Simulation summary

CuAg3 in I4/mmm, tetragonal was studied in DFT (PBEsol), where its DOS within ~0.2 eV of EF equals 0.278 states/eV per atom, its average Fermi velocity equals 12.53 10⁵ m/s, its shear modulus (VRH average) equals 32.95 GPa, its E_VRH equals 91.02 GPa, its c11 equals 146.0 GPa and its c12 equals 124.2 GPa.

Within DFT (LDA), Al3AgNi2 in Cmmm, orthorhombic is found to have a DOS within ~0.2 eV of EF of 0.293 states/eV per atom.

Within LAK, HfZr2AlC4 in Pmmm is found to have a DOS within ~0.2 eV of EF of 0.392 states/eV per atom.

YIrCoSi2 in I-4m2 (on the lattice of CaIrCoSi2) was studied in hybrid DFT (HSE06), where its DOS within ~0.2 eV of EF equals 0.232 states/eV per atom.

cubic antiperovskite InNi3C was studied in WC, where its DOS within ~0.2 eV of EF equals 0.443 states/eV per atom.

Within MS-B86bl, Pd2Zr3Hf in P4mm, tetragonal (at 4 GPa) is found to have a DOS within ~0.2 eV of EF of 0.645 states/eV per atom.

Within WC, NbRh3In2 in P4/mmm is found to have a DOS within ~0.2 eV of EF of 0.560 states/eV per atom.

HfRu2Ge2 in I4/mmm, tetragonal was studied in HSE12s, where its DOS within ~0.2 eV of EF equals 0.247 states/eV per atom.

IrMoNb2 in Fm-3m, cubic was studied in MS2, where its DOS within ~0.2 eV of EF equals 0.839 states/eV per atom and its average Fermi velocity equals 4.025 10⁵ m/s.

Within r2SCAN+D3(BJ)-ATM, Zr2Ti in P6/mmm, hexagonal is found to have a DOS within ~0.2 eV of EF of 0.999 states/eV per atom and an average Fermi velocity of 2.942 10⁵ m/s.

Within DFT (PBEsol), Al2Pd in Fm-3m, cubic (+3.6% biaxial strain in the (001) plane, other dimensions held) is found to have a DOS within ~0.2 eV of EF of 0.403 states/eV per atom, an average Fermi velocity of 10.30 10⁵ m/s, an E_strain of 32.76 meV per atom and a direction-averaged in-plane stress σip (positive for tension) of 7.870 GPa.

CsCl-type AlIr (-2.25% uniaxial strain along [001]) was studied in revTPSS, where its DOS within ~0.2 eV of EF equals 0.353 states/eV per atom, its average Fermi velocity equals 3.165 10⁵ m/s, its E_strain equals 7.200 meV per atom and its tension-positive uniaxial stress equals -7.448 GPa.

Within DFT (PBEsol), AlAgNiTi in F-43m, cubic (at 8 GPa) is found to have a DOS within ~0.2 eV of EF of 0.530 states/eV per atom and an average Fermi velocity of 3.338 10⁵ m/s.

TiV2Sb in P42/mmc was studied in DFT (PBEsol), where its DOS within ~0.2 eV of EF equals 1.253 states/eV per atom.

AlCuNiTa in F-43m, cubic was studied in mBEEF, where its DOS within ~0.2 eV of EF equals 0.436 states/eV per atom and its average Fermi velocity equals 4.772 10⁵ m/s.

CaHfP in P4/nmm was studied in DFT (r2SCAN), where its DOS within ~0.2 eV of EF equals 0.281 states/eV per atom, its direction-averaged Drude plasma frequency equals 3.166 eV, its ħω_p,ab equals 3.813 eV, its unscreened plasma frequency along c equals 0.993 eV, its (ρλ)_avg over directions equals 27.67 10⁻¹⁶ Ω m² and its ρ0λ within the basal plane equals 19.07 10⁻¹⁶ Ω m².

CaHfIr in P4/nmm was studied in HSE03+SOC, where its DOS within ~0.2 eV of EF equals 0.944 states/eV per atom.

Within r2SCAN+rVV10, CaCo2SiGa in I4mm, tetragonal (on the lattice of CaCo2SiSb) is found to have a DOS within ~0.2 eV of EF of 0.539 states/eV per atom.

Within DFT (PBEsol), CuAuSr2 in Amm2, orthorhombic is found to have a DOS within ~0.2 eV of EF of 0.551 states/eV per atom, an average Fermi velocity of 5.096 10⁵ m/s, a shear modulus (VRH average) of 18.57 GPa, an E_VRH of 47.74 GPa, a direction-averaged Drude plasma frequency of 4.165 eV and a (ρλ)_avg over directions of 17.06 10⁻¹⁶ Ω m².

HfRu2Si2 in I4/mmm (on the lattice of HfNi2Si2) was studied in hybrid DFT (HSE06), where its DOS within ~0.2 eV of EF equals 0.497 states/eV per atom.

InTa3C in Cmcm, orthorhombic was studied in optB88-vdW, where its DOS within ~0.2 eV of EF equals 0.419 states/eV per atom.

MoTaN2 in Cmc21, orthorhombic was studied in WC, where its DOS within ~0.2 eV of EF equals 0.440 states/eV per atom.

AlNb2C in R3m, rhombohedral was studied in WC, where its DOS within ~0.2 eV of EF equals 0.391 states/eV per atom and its average Fermi velocity equals 4.884 10⁵ m/s.

Within OFR2, NbCrN in P4/nmm (+2% uniaxial strain along [001], other dimensions held) is found to have a DOS within ~0.2 eV of EF of 0.377 states/eV per atom, an E_strain of 6.492 meV per atom and a tension-positive uniaxial stress of 9.342 GPa.